Simulation summary

## wurtzite gallium nitride, nearest-neighbor F_{i}–O_{N} pair, charge +1, spin 1/2, about C1 symmetry, nucleus: Ga with 4 N at 1.89 to 1.95 Å, 1.89 Å from the atom with the most spin
HSE06 results
remark: this charge is never the stable one; the isotropic part lacks core polarization
⁶⁹Ga principal hyperfine coupling constant (smallest in magnitude): -102 MHz
intermediate-magnitude principal value of the ⁶⁹Ga hyperfine tensor: -107 MHz
⁶⁹Ga A-tensor eigenvalue of largest magnitude: -109 MHz

## zirconia [Pca2_1, #29], vanadium substitutional on zirconium
DD-RSH-CAM results
remark: this method missed its lab check on levels
photoluminescence linewidth at room temperature for recombination of a conduction-band electron with the defect in charge state 0: 0.91 eV

## aqueous conversion of [CeF5(H2O)]²⁻ (octahedral, doublet) to [CeF5]²⁻ (trigonal bipyramidal, doublet), reaction balanced with liquid water
ωB97M-V/SMD//B3LYP-D4 with 12 explicit outer waters and a learned potential's vibrations results
remark: not checked against measurements; unsure by about 10 kJ/mol
standard-state Gibbs free energy change (25 °C): 21.0 kJ mol⁻¹

## titanium nitride [Fm-3m, #225], close-packed A-type step (square microfacet) on the N-terminated (111) surface, one-layer step without reconstruction, taken from a (113) vicinal with 4.3 Å terraces, most stable PBEsol edge at the centre of the chemical potential window, lowest coordination at N (CN 3), 0.33 fewer N per period along the step than bulk and terraces account for
PBEsol results
reduction in step energy per period due to relaxation: -1209 meV
excess broken bonds over the flat terrace per repeat unit of the step edge (bond length ≤ 2.53 Å): 0.0
periodicity L along the step direction: 2.98 Å
height difference between adjacent terraces: 2.43 Å